Formula, Case, Functional, Remark, Barrier height ΔE‡ above the adsorbed pre-reaction complex [eV], Saddle-point energy relative to the separated-reactant asymptote [eV], Reverse barrier height [eV], Overall forward barrier (maximum energy rise between any two states in reaction order) [eV]
(101)-oriented α-cristobalite SiO2 with 4.9 single surface silanol groups per square nanometer, "etch step (*O)2(*S)SiF + H(g) → (*O)2SiHF + *S• (H• breaking the Si-S back bond, from the Si side; S in place of one of the site's O neighbours), cell area 1.63 nm²", r2SCAN+rVV10, this method missed its lab check on barriers; a lower path may exist; semilocal DFT tends to lower or remove radicals' barriers, 0.36, 0.28, 0.13, 0.36